First-principles data

PBEsol predicts that the (111) surface of Cs2UBr6 [Fm-3m] (12.7 Å film) has an E_vac − E_VBM of 4.07 eV.
TASK gives YScRuAg [P4mm, no. 99] (remark: doubtful) a Fermi-surface average of vF of 5.001 10⁵ m/s.